First-principles data

r²SCAN gives Hf2ZrN (hafnium zirconium nitride) (#65) (under uniaxial strain of -1.2% in the [010] direction) (remark: without LO-TO splitting) a highest Γ-point phonon frequency of 620 1/cm.
rVV10 gives laitakarite (Bi4Se3) (R-3m) (+2% biaxial strain in the (0001) plane) (remark: without LO-TO splitting) a highest Γ-point phonon frequency of 146 1/cm.